Calculations on an O-vacancy–2H complex near the interface of an amorphous Al₂O₃ overlayer on monolayer WSe₂ (distance from interface 1 into the amorphous Al₂O₃: 1.7 Å) with r2SCAN+rVV10 (remark: one site in one model; a lower structure may be missing; includes a wider rearrangement of the stack; not checked against measurements) yield a binding energy (positive if bound) relative to 2 free H atoms (charge +2 before and after) of 6.32 eV.
Calculations on an S-vacancy–2H complex near the interface of an amorphous HfO₂ overlayer on monolayer MoS₂ (1L-MoS₂ side of interface 1, defect-interface separation 1.5 Å) with r2SCAN+rVV10 (remark: one site in one model; its depth differs with its charge; not checked against measurements) yield a binding energy (positive if bound) relative to 2 free H atoms (charge 0 before and after) of 5.98 eV.
Calculations on complex of one oxygen vacancy and 2 hydrogen atoms near the m-HfO₂(001)/a-SiO₂ interface (2.5 Å from interface 1, on the monoclinic HfO₂ side) with HSE06 hybrid DFT (remark: one site in one model; not checked against measurements) yield a binding energy (positive if bound) relative to 2 free H atoms (charge +2 before and after) of 5.73 eV, a binding energy (positive if bound) relative to 2 free H atoms (charge +1 before and after) of 4.90 eV, a binding energy (positive if bound) relative to 2 free H atoms (charge 0 before and after) of 5.48 eV, a binding energy (positive if bound) relative to 2 free H atoms (charge -1 before and after) of 5.29 eV, a binding energy (positive if bound) relative to 2 free H atoms (charge -2 before and after) of 5.68 eV and a binding energy (positive if bound) relative to 2 free H atoms (Fermi level at mid-gap of monoclinic HfO2) of 5.73 eV.
Calculations on a Ga vacancy with added 2 H near the interface of Al2O3 on GaN(0001) (0.8 Å into the GaN from interface 1, the Ga face, (0001), of GaN against Al2O3) with HSE06 hybrid DFT (remark: one site in one model; not checked against measurements) yield a binding energy (positive if bound) relative to 2 free H atoms (charge -1 before and after) of 9.77 eV.